Calculated properties

Q: What does HISS give for a (110)-oriented surface of monoclinic F₅K₄Rb [C2/m, no. 12] (d_slab = 10.8 Å) (remark: doubtful: it includes the strain energy of another functional's geometry)?
A: The specific surface energy is 0.46 J m⁻².

Task: estimate the HSE result for a (100)-oriented surface of monoclinic AlO₃V [P2₁/m, no. 11] (d_slab = 9.8 Å) (remark: not the ground state).
Answer: total magnetic moment per atom 0.40 μB/atom

Q: What does PBEsol+DMFT give for orthorhombic NiPSc [Pnma, no. 62]?
A: The max. long-lived d moment (PM state) is 0.029 μ_B, the max. instantaneous d moment is 0.978 μ_B and the quasiparticle mass enhancement is 1.106.

Q: What does r²SCAN give for a (010)-oriented surface of orthorhombic NaNiO₂ [Pmmn, no. 59] (d_slab = 6.8 Å)?
A: The electron affinity χ is 3.83 eV.